## Ga2TeS, nanosheet
HSE12s results
electron affinity χ: 3.93 eV

## KLiCu2Cl4 [I222], (001) surface, 12.0 Å film
LDA results
surface energy σ: 0.20 J/m²

## trigonal In2AlPSb2 [P3m1], neutral Al-on-In antisite (Al_In) (site 4 of 4), relative to the pure elements, supercell of 48 atoms
PBEsol results
formation energy: -0.40 eV

## monoclinic Hf3SnS4Se2Te2 [Cm]
rev-vdW-DF2 results
DOS within ~0.4 eV of EF: 0.220 states/eV per atom
Hf2S2SeTe–Sn2S2SeTe mixing energy (Pm endmembers as reference): 19.82 meV per atom

## cubic K2NbRuO6 [Fm-3m], neutral C interstitial (C_i), relative to the pure elements, supercell of 30 atoms
r²SCAN+rVV10 results
formation energy: 2.70 eV

## CdHg2Te3 [F222], (110) surface, 6.0 Å film
PBEsol results
surface energy σ: 0.02 J/m²

## triclinic Mg3Zn3S2Te4 [P1], Bi atom occupying a Mg lattice site (Bi_Mg) (next to 2 S and 2 Te), substitution level 1/9
r2SCAN results
ΔE_sub: 3.38 eV

## orthorhombic Co3Pt3Ni2 [Immm]
EAM (force field) results
cell volume per atom: 12.2 Å³ per atom

## tetragonal Sc3Ru2Ir [P4/mmm], neutral Ru-on-Sc antisite (Ru_Sc) (next to 4 Ir and 4 Ru), relative to the pure elements, supercell of 24 atoms
TM results
remark: doubtful: it includes the strain energy of another functional's geometry
formation energy: 2.15 eV

## SrRu2GeAs [I4mm], (100) surface, 4.2 Å film
r²SCAN+rVV10 results
DOS within ~0.2 eV of EF: 0.975 states/eV per atom

## monoclinic IrP2 (iridium diphosphide) [P21/c], (010) slab, 11.6 Å thick film
rev-vdW-DF2 results
E_vac − E_VBM: 5.36 eV

## orthorhombic YInO3 (yttrium indium oxide) [Pnma]
r2SCAN results
hole conductivity effective mass (directional harmonic mean): 1.191 m0